We ran r²SCAN on the calcium silver phosphide Ca₃Ag₃P (Cmcm) and found that its V_zz at the P nucleus is 0.71 ×10²¹ V/m² and its η of the EFG at P is 0.20. When Ho2O3 (Ia-3) is calculated with r²SCAN, the V_zz at the O nucleus is 1.44 ×10²¹ V/m², the η of the EFG at O is 0.53, the O NQCC (absolute value) is 0.893 MHz and the highest ν_NQR(O) is 0.255 MHz. When RbKBeBr4 (P21/m) is calculated with r²SCAN+rVV10, the V_zz at the Rb nucleus is 1.17 ×10²¹ V/m², the η of the EFG at Rb is 0.04, the Rb NQCC (absolute value) is 3.76 MHz, the highest ν_NQR(Rb) is 1.88 MHz, the V_zz at the K nucleus is -1.13 ×10²¹ V/m² and the η of the EFG at K is 0.85. We ran r²SCAN+rVV10 on EuBi₂ intermetallic (Cmcm) and found that its V_zz at the Eu nucleus is 0.89 ×10²¹ V/m², its η of the EFG at Eu is 0.89, its Eu NQCC (absolute value) is 19.5 MHz and its highest ν_NQR(Eu) is 5.24 MHz. We ran r²SCAN+rVV10 on AgBr₆K₂Sb (P2₁/c) and found that its V_zz at the K nucleus is -0.60 ×10²¹ V/m², its η of the EFG at K is 0.22, its K NQCC (absolute value) is 0.879 MHz, its highest ν_NQR(K) is 0.443 MHz, its V_zz at the Ag nucleus is 1.41 ×10²¹ V/m² and its η of the EFG at Ag is 0.71. We ran r²SCAN on Ti2Ta4C3As3 (C2/c) and found that its V_zz at the Ti nucleus is -0.34 ×10²¹ V/m², its η of the EFG at Ti is 0.47, its Ti NQCC (absolute value) is 2.03 MHz and its highest ν_NQR(Ti) is 0.426 MHz. We ran r²SCAN on La₃CuAg₃ intermetallic (Imm2) and found that its V_zz at the Cu nucleus is 5.49 ×10²¹ V/m², its η of the EFG at Cu is 0.52, its Cu NQCC (absolute value) is 29.2 MHz and its highest ν_NQR(Cu) is 15.2 MHz. We ran r²SCAN on Hf₂ZrZn₉ intermetallic (R-3m) and found that its V_zz at the Hf nucleus is 5.00 ×10²¹ V/m², its η of the EFG at Hf is 0.00, its Hf NQCC (absolute value) is 408 MHz, its highest ν_NQR(Hf) is 87.3 MHz, its V_zz at the Zr nucleus is -2.78 ×10²¹ V/m² and its η of the EFG at Zr is 0.00. We ran r²SCAN on the calcium manganese cobalt silicide CaMnCoSi₂ (I-4m2) and found that its V_zz at the Si nucleus is -2.64 ×10²¹ V/m² and its η of the EFG at Si is 0.98. When V₄Mo₂Cr₃ intermetallic (P-3m1) is calculated with r²SCAN, the V_zz at the Mo nucleus is -3.57 ×10²¹ V/m², the η of the EFG at Mo is 0.00, the Mo NQCC (absolute value) is 1.90 MHz and the highest ν_NQR(Mo) is 0.570 MHz. We ran r²SCAN+rVV10 on Ni3RhTe8 (C2/m) and found that its V_zz at the Rh nucleus is 3.13 ×10²¹ V/m² and its η of the EFG at Rh is 0.20. We ran r²SCAN+rVV10 on antiperovskite BrORb₃ and found that its V_zz at the Rb nucleus is -21.0 ×10²¹ V/m², its η of the EFG at Rb is 0.00, its Rb NQCC (absolute value) is 67.6 MHz, its highest ν_NQR(Rb) is 33.8 MHz, its V_zz at the O nucleus is 0.00 ×10²¹ V/m² and its V_zz at the Br nucleus is 0.00 ×10²¹ V/m². When Mg14ZnVO16 (Pmmm) is calculated with r²SCAN+U, the V_zz at the Zn nucleus is -0.98 ×10²¹ V/m², the η of the EFG at Zn is 0.92, the Zn NQCC (absolute value) is 2.89 MHz, the highest ν_NQR(Zn) is 0.774 MHz, the V_zz at the V nucleus is -0.89 ×10²¹ V/m² and the η of the EFG at V is 0.32. We ran r²SCAN on MgAg₄Ga₃ intermetallic (C2/m) and found that its V_zz at the Mg nucleus is -0.55 ×10²¹ V/m², its η of the EFG at Mg is 0.25, its Mg NQCC (absolute value) is 2.64 MHz and its highest ν_NQR(Mg) is 0.781 MHz. We ran r²SCAN on Rb2NaZn2F7 (I4/mmm) and found that its V_zz at the Rb nucleus is -0.025 ×10²¹ V/m², its η of the EFG at Rb is 0.00, its Rb NQCC (absolute value) is 0.082 MHz, its highest ν_NQR(Rb) is 0.041 MHz, its V_zz at the Na nucleus is 0.068 ×10²¹ V/m² and its η of the EFG at Na is 0.00. When Ag₂InSSe₂ (Cc) is calculated with r²SCAN+rVV10, the V_zz at the In nucleus is 3.54 ×10²¹ V/m², the η of the EFG at In is 0.98, the In NQCC (absolute value) is 66.0 MHz, the highest ν_NQR(In) is 10.1 MHz, the V_zz at the S nucleus is 4.06 ×10²¹ V/m² and the η of the EFG at S is 0.29. When NP₂V₄ (Pbam) is calculated with r²SCAN, the V_zz at the P nucleus is -3.86 ×10²¹ V/m², the η of the EFG at P is 0.90, the V_zz at the N nucleus is 0.54 ×10²¹ V/m², the η of the EFG at N is 0.71, the N NQCC (absolute value) is 0.268 MHz and the highest ν_NQR(N) is 0.248 MHz. We ran r²SCAN on the yttrium scandium gold silicide YScAu₂Si₂ (P3m1) and found that its V_zz at the Y nucleus is -0.23 ×10²¹ V/m², its η of the EFG at Y is 0.00, its V_zz at the Sc nucleus is 0.15 ×10²¹ V/m², its η of the EFG at Sc is 0.00, its Sc NQCC (absolute value) is 0.822 MHz and its highest ν_NQR(Sc) is 0.176 MHz. We ran r²SCAN on Sr3Au2Zn (Pnma) and found that its V_zz at the Zn nucleus is 4.61 ×10²¹ V/m², its η of the EFG at Zn is 0.11, its Zn NQCC (absolute value) is 13.6 MHz and its highest ν_NQR(Zn) is 4.07 MHz. We ran r²SCAN on BaAgGa intermetallic (P2₁3) and found that its V_zz at the Ba nucleus is -2.89 ×10²¹ V/m², its η of the EFG at Ba is 0.00, its Ba NQCC (absolute value) is 16.5 MHz, its highest ν_NQR(Ba) is 8.25 MHz, its V_zz at the Ag nucleus is 13.8 ×10²¹ V/m² and its η of the EFG at Ag is 0.00. When BaAu₄ intermetallic (I4/mmm) is calculated with r²SCAN, the V_zz at the Ba nucleus is 0.72 ×10²¹ V/m², the η of the EFG at Ba is 0.00, the Ba NQCC (absolute value) is 4.10 MHz and the highest ν_NQR(Ba) is 2.05 MHz. When Ba₂HO₂₂P₆V₃ (P-1) is calculated with r²SCAN+U, the V_zz at the Ba nucleus is 8.75 ×10²¹ V/m², the η of the EFG at Ba is 0.30, the Ba NQCC (absolute value) is 50.0 MHz, the highest ν_NQR(Ba) is 25.4 MHz, the V_zz at the H nucleus is -0.56 ×10²¹ V/m² and the η of the EFG at H is 0.89. When CdZnO2 (I-42d) is calculated with r²SCAN, the V_zz at the O nucleus is -0.92 ×10²¹ V/m², the η of the EFG at O is 0.16, the O NQCC (absolute value) is 0.568 MHz and the highest ν_NQR(O) is 0.170 MHz. We ran r²SCAN on the calcium nickel iridium phosphide Ca₂Ni₃IrP₄ (P-4m2) and found that its V_zz at the Ca nucleus is 0.29 ×10²¹ V/m², its η of the EFG at Ca is 0.76, its Ca NQCC (absolute value) is 0.288 MHz and its highest ν_NQR(Ca) is 0.058 MHz. When the rubidium lanthanum plutonium oxide Rb₂La₂PuO₆ (C2/m) is calculated with r²SCAN+U, the V_zz at the Rb nucleus is -7.54 ×10²¹ V/m², the η of the EFG at Rb is 0.02, the Rb NQCC (absolute value) is 24.3 MHz, the highest ν_NQR(Rb) is 12.2 MHz, the V_zz at the La nucleus is 24.1 ×10²¹ V/m² and the η of the EFG at La is 0.08. When ScCu₈ intermetallic (I4/mmm) is calculated with r²SCAN, the V_zz at the Sc nucleus is -2.61 ×10²¹ V/m², the η of the EFG at Sc is 0.00, the Sc NQCC (absolute value) is 13.9 MHz and the highest ν_NQR(Sc) is 2.97 MHz. When Ca₂Mg₃Ni₂ intermetallic (C2/m) is calculated with r²SCAN, the V_zz at the Ca nucleus is -1.91 ×10²¹ V/m², the η of the EFG at Ca is 0.49, the Ca NQCC (absolute value) is 1.88 MHz, the highest ν_NQR(Ca) is 0.394 MHz, the V_zz at the Ni nucleus is -2.46 ×10²¹ V/m² and the η of the EFG at Ni is 0.47. We ran r²SCAN on Ba2Zn15Ga2 (R-3m) and found that its V_zz at the Ba nucleus is 0.58 ×10²¹ V/m², its η of the EFG at Ba is 0.00, its Ba NQCC (absolute value) is 3.34 MHz, its highest ν_NQR(Ba) is 1.67 MHz, its V_zz at the Ga nucleus is -5.23 ×10²¹ V/m² and its η of the EFG at Ga is 0.00. When the rubidium silver technetium oxide RbAgTc₂O₈ (C2/m) is calculated with r²SCAN, the V_zz at the Rb nucleus is -4.66 ×10²¹ V/m², the η of the EFG at Rb is 0.76, the Rb NQCC (absolute value) is 15.0 MHz, the highest ν_NQR(Rb) is 8.21 MHz, the V_zz at the Ag nucleus is 6.84 ×10²¹ V/m² and the η of the EFG at Ag is 0.98. We ran r²SCAN on Sr₂MgAl intermetallic (P4/mmm) and found that its V_zz at the Sr nucleus is -0.26 ×10²¹ V/m², its η of the EFG at Sr is 0.00, its Sr NQCC (absolute value) is 1.90 MHz, its highest ν_NQR(Sr) is 0.317 MHz, its V_zz at the Mg nucleus is 0.27 ×10²¹ V/m² and its η of the EFG at Mg is 0.00. We ran r²SCAN on the magnesium cadmium uranium oxide MgCd₂UO₆ (P2₁/c) and found that its V_zz at the U nucleus is 21.6 ×10²¹ V/m² and its η of the EFG at U is 0.86. We ran r²SCAN on CaLa2Zn2 (Cmcm) and found that its V_zz at the Ca nucleus is 1.17 ×10²¹ V/m², its η of the EFG at Ca is 0.26, its Ca NQCC (absolute value) is 1.15 MHz and its highest ν_NQR(Ca) is 0.245 MHz.